First-principles data

We ran PW91 on AuTlO2 in #166 and found that its theoretical band gap is 0.00 eV.

We ran r2SCAN on CsCrP2Se7 in C2 (+1% uniaxial strain along [100]) and found that its magnetization M is 0.27 μ_B/atom.

When ZrTiSiGe in #6 (under 4 GPa pressure) is calculated with PBEsol, the volume per atom is 15.9 Å^3/atom.

When Ba3SrTa2O9 in P-3m1 (+0.8% biaxial strain in the (11-20) plane) is calculated with PBEsol, the m_e* is 0.69 m_e.